[r2SCAN] trigonal LaZr2CN2(01-11) slab in P-3m1: work function Φ = 1.39 eV
[r2SCAN+rVV10] IrSb2 in Pa-3, (111) surface: work function Φ = 4.69 eV
[r2SCAN] hexagonal FeV3N4(11-20) slab in P6_3/mmc: work function Φ = 4.17 eV
[r2SCAN] tetragonal rhenium disilicide(110) slab in I4/mmm: work function Φ = 4.67 eV; vs measured: ReSi2 (phase not stated): work function = 3.64 eV (thermionic emission)
[r2SCAN] rhombohedral Hf3O(11-26) slab in R-3c: work function Φ = 3.44 eV
[r2SCAN+rVV10] PtSnGe2As4 in I-42m, (102) surface: work function Φ = 4.62 eV
[r2SCAN+rVV10] orthorhombic Pd4PtIn2Al(041) slab in Pbam: work function Φ = 4.79 eV
[r2SCAN] orthorhombic HfIrZn(011) slab in Cmcm: work function Φ = 3.88 eV